crystal & space group & case & theory & compression modulus [GPa] \\
\hline
tetragonal CdCaSi₂O₆ & P4/mmm, No. 123 & (1,1) superlattice & MACE-MPA-0 (machine-learned potential) & 225 \\
tetragonal calcium platinum rhodium silicide Ca₂PtRhSi₂ & P4̄m2, No. 115 & (1,1) superlattice & PET-OMat-S (machine-learned potential) & 63 \\